First-principles data

crystal	symmetry	system	method	result
SrTeO4	#60	N_{O}, 8d: 0.19, 0.46, 0.57	r2SCAN with HSE06 band edges	emission linewidth at 300 K for hole capture by the -1 charge state 0.64 eV
β-Ba2TiO4	-	Sm_{Ba}, 4e site (0.03, -0.0, 0.3)	HSE06	emission linewidth at 300 K for hole capture by the 0 charge state 0.74 eV